When the gallium–hydrogen complex (Ga_Al–Hᵢ) in AlN (charge 0, spin 1/2, about Cs symmetry, nucleus: N with 4 Al at 1.88 to 1.93 Å and 1 H at 2.11 Å, 2.11 Å from the atom with the most spin) is calculated with HSE06 hybrid DFT (remark: this charge is never the stable one), the principal component of A(¹⁴N) with the smallest absolute value is 9.32 MHz, the nitrogen-14 hyperfine interaction tensor eigenvalue with the middle absolute value is 9.33 MHz, the largest-magnitude principal value of the ¹⁴N hyperfine tensor is 20.1 MHz and the core contribution to A_iso(¹⁴N) is -3.18 MHz.